Computed values

| Compound | Symmetry | System | Method | Remark | Result |
|---|---|---|---|---|---|
| Tl2VCS | P-6m2 | - | DFT (LDA) | doubtful | net magnetic moment μ 0.00 μ_B/atom |
| Ga4AlPAs4(1 0 0) | Imm2 | 8.0 Å film | r2SCAN+D4 | doubtful: it includes the strain energy of another functional's geometry | surface energy 0.90 J/m² |
| Sc2In2Al3N7 | R3m | - | MACE-MPA-0+D3(BJ) (machine-learned potential) | - | formation energy from the elements -1.07 eV atom⁻¹ |
| CSi3 | P3m1 | neutral Si monovacancy (V_Si) (next to 3 C), 36-atom cell, Si-rich | DFT-r2SCAN | - | E_form -0.36 eV |
| TiN (titanium nitride) | - | (1 1 0) surface, 4.5 Å film | DFT-PBE | - | density of states within about 0.2 eV of the Fermi energy 0.568 states/eV per atom |
| Cu2PBr | R3m | (11-20) surface, 7.3 Å film | DFT-PBE | doubtful: the cells may differ in a second way, such as a distortion that only some of them made, so their differences needn't come from the stated change | density of states within about 0.2 eV of the Fermi energy 0.146 states/eV per atom |
| NbWTe2S2 | - | free-standing 2D crystal | DFT-PBE | doubtful: it includes the strain energy of another functional's geometry | formation energy from the elements -0.59 eV atom⁻¹ |
| K2TaNbO6 | Fm-3m | neutral Ta vacancy, 40-atom cell | DFT-PBEsol | doubtful: the moment doesn't fit the electron count, so bands are partly filled on this k-mesh | total magnetization of the cell 4.583 μ_B; maximum local spin moment 0.473 μ_B |
| ilmenite potassium metaantimonate | - | - | HSE06@PBE | - | computed band gap 4.22 eV |
| InGaAl2N4 | I-4 | neutral antisite In on the Ga sublattice (In_Ga), 40-atom cell | DFT (LDA) | - | computed maximum bandgap in the neighbourhood of the Fermi energy 2.185 eV; computed gap between the highest occupied and lowest unoccupied levels 2.185 eV |
| B2 rhodium aluminide(1 1 0) | - | 10.6 Å film | DFT-PBE | - | surface energy 1.76 J/m² |
| TaMoSe2S2 | Cm | free-standing 2D crystal, 2 layers | PBE+D3(BJ) | doubtful | E_vac − EF 5.41 eV |